{"compound": "2H-stacked MoS2 (P63/mmc) in which iron substitutes for 4.17% of the molybdenum atoms (impurity density 7.7×10²⁰ cm⁻³)", "system": "no SOC, bulk layered, periodic neutral dopants at the undoped r2SCAN+rVV10 lattice constants, mm2 site", "method": "LAK on r2SCAN+rVV10 geometries", "remark": "not checked against measurements; another form is close in energy, and other methods may prefer it; other states lie between the host-like edges", "calculated shift in bandgap energy from the undoped to the doped crystal (host-like band edges) [eV]": 0.021}
{"compound": "wurtzite CdSe, space group P6₃mc (No. 186), doped with In at 2.78% of the Cd sites (4.9×10^20 cm^-3)", "system": "periodically arranged neutral impurities, cell dimensions from r2SCAN+rVV10 for the undoped crystal, no spin-orbit interaction", "method": "TASK on r2SCAN geometries", "remark": "the same calculation in HSE06 missed its lab check", "calculated shift in bandgap energy from the undoped to the doped crystal (host-like band edges) [eV]": -0.114}
{"compound": "heavily thallium-doped 3C-SiC (F-43m) with 1.56% carbon-site substitution (7.6×10²⁰ cm⁻³)", "system": "regularly spaced neutral dopants, constrained to the pristine r2SCAN cell, no SO coupling", "method": "TASK on r2SCAN geometries", "remark": "not checked against measurements", "calculated shift in bandgap energy from the undoped to the doped crystal (host-like band edges) [eV]": 0.102}
{"compound": "CdTe (F-43m) at a substitutional Br doping level of 2.3×10²⁰ cm⁻³ (Te-site dopant fraction x = 1.56%)", "system": "periodically arranged neutral impurities, cell dimensions from r2SCAN+rVV10 for the undoped crystal, no spin-orbit interaction", "method": "r2SCAN", "remark": "the same calculation in HSE06 missed its lab check", "calculated shift in bandgap energy from the undoped to the doped crystal (host-like band edges) [eV]": -0.037}
{"compound": "F-substituted 2H-WSe2 (P63/mmc, 6.25% of the Se sublattice, 2.0×10²¹ dopants/cm³)", "system": "bulk layered host, neutral dopants in periodic supercell geometry, lattice held at undoped r2SCAN+rVV10 values, site sym. m, w/o SOC", "method": "HSE06 on r2SCAN+rVV10 geometries", "remark": "not checked against measurements; another form is close in energy, and other methods may prefer it; other states lie between the host-like edges", "calculated shift in bandgap energy from the undoped to the doped crystal (host-like band edges) [eV]": 0.070, "calculated gap between occupied and unoccupied bands of the doped supercell at the sampled k-points [eV]": 1.088}
{"compound": "SrTiO3 in the cubic Pm-3m structure with 2.08% of the O atoms replaced by Cl (1.0×10²¹ cm⁻³)", "system": "regularly spaced neutral dopants, constrained to the pristine r2SCAN cell, no SO coupling", "method": "LAK on r2SCAN geometries", "remark": "the same calculation in HSE06 missed its lab check; forms that distort the whole host were lower", "calculated shift in bandgap energy from the undoped to the doped crystal (host-like band edges) [eV]": 0.112}
{"compound": "AlAs (F-43m) with a substitutional tin concentration of 1.4×10²¹ cm⁻³ (6.25% of the aluminum sublattice)", "system": "regularly spaced neutral dopants, constrained to the pristine r2SCAN cell, no SO coupling", "method": "LAK on r2SCAN geometries", "remark": "the same calculation in HSE06 missed its lab check; its carriers are neither clearly free nor bound", "calculated shift in bandgap energy from the undoped to the doped crystal (host-like band edges) [eV]": -0.028}
{"compound": "BP (F-43m) at a substitutional Te doping level of 6.7×10²⁰ cm⁻³ (P-site dopant fraction x = 1.56%)", "system": "regularly spaced neutral dopants, constrained to the pristine r2SCAN cell, no SO coupling", "method": "TASK on r2SCAN geometries", "remark": "the same calculation in HSE06 missed its lab check", "calculated shift in bandgap energy from the undoped to the doped crystal (host-like band edges) [eV]": -0.036}
{"compound": "Cd-doped GaAlAs2 (P-4m2, 3.12% of Ga sites substituted, 3.4×10²⁰ cm⁻³)", "system": "periodically doped ordered alloy, neutral impurities, r2SCAN cell parameters from before doping, excluding SOC", "method": "LAK on r2SCAN geometries", "remark": "the same calculation in HSE06 missed its lab check", "calculated shift in bandgap energy from the undoped to the doped crystal (host-like band edges) [eV]": -0.054}
{"compound": "R3m InGaZnO4 with 11.1% of the Zn atoms replaced by Ta (1.4×10²¹ cm⁻³)", "system": "periodically doped crystal, Ga and Zn segregated by layer, neutral dopants in a Cs configuration, cell held at the pristine r2SCAN size and shape, no spin-orbit interaction", "method": "LAK on r2SCAN geometries", "remark": "the same calculation in HSE06 missed its lab check; another form is close in energy, and other methods may prefer it", "calculated shift in bandgap energy from the undoped to the doped crystal (host-like band edges) [eV]": 0.144}
{"compound": "cubic SiC (3C, F-43m) doped with 7.6×10²⁰ cm⁻³ V (1.56% of the Si sites)", "system": "ordered doping, neutral -42m-symmetry centers, lattice parameters constrained to undoped r2SCAN values, excluding spin-orbit coupling", "method": "TASK on r2SCAN geometries", "remark": "not checked against measurements; another form is close in energy, and other methods may prefer it; other states lie between the host-like edges", "calculated shift in bandgap energy from the undoped to the doped crystal (host-like band edges) [eV]": 0.045}